Compound & Space group & Method & Bulk modulus K calculated within the RPA [GPa] & measured \\
\hline
Al$_2$BeO$_4$ & Pnma & the RPA on the bulk modulus (on r²SCAN's orbitals) & 239 & bulk modulus = 242 GPa (chrysoberyl, single crystal, isothermal, pressure derivative assumed 4, static compression) \\
YAlB4 & Cmmm & the RPA on the bulk modulus (on r²SCAN's orbitals) & 179 & - \\
AuMg & I4$_1$/amd & the RPA on the bulk modulus (on r²SCAN's orbitals) & 91 & - \\
GeSr$_2$ & Fm-3m & the RPA on the bulk modulus (on r²SCAN's orbitals) & 31 & - \\
CReTa & P4/nmm & the RPA on the bulk modulus (on r²SCAN's orbitals) & 345 & - \\
MoReOs8 & Amm2 & the RPA on the bulk modulus (on r²SCAN's orbitals) & 403 & - \\
GeOsRe$_3$Tc$_5$ & Amm2 & the RPA on the bulk modulus (on r²SCAN's orbitals) & 320 & - \\
L12 Au$_3$Pd & Pm-3m & the RPA on the bulk modulus (on r²SCAN's orbitals) & 170 & - \\
rock-salt LaP & - & the RPA on the bulk modulus (on r²SCAN's orbitals) & 81 & bulk modulus = 67 GPa \\
ZrSiO4 & I41/amd & the RPA on the bulk modulus (on r²SCAN's orbitals) & 228 & bulk modulus = 227 GPa (zircon, single crystal, 298 K, assumed K' of 6.5; data considered anomalous, high-pressure X-ray diffraction) \\
AsAuSeTh$_3$ & Imm2 & the RPA on the bulk modulus (on r²SCAN's orbitals) & 106 & - \\
BiNb$_6$W & Pm-3 & the RPA on the bulk modulus (on r²SCAN's orbitals) & 185 & - \\
Hf2GaSb3 & P-4m2 & the RPA on the bulk modulus (on r²SCAN's orbitals) & 105 & - \\
ThGaSi & I41md & the RPA on the bulk modulus (on r²SCAN's orbitals) & 112 & - \\
BeP$_2$Sn & I-42d & the RPA on the bulk modulus (on r²SCAN's orbitals) & 84 & - \\
Cr$_2$O$_3$ & R-3c & the RPA on the bulk modulus (on r²SCAN's orbitals) & 234 & bulk modulus = 231 GPa (eskolaite, isothermal, high-pressure XRD) \\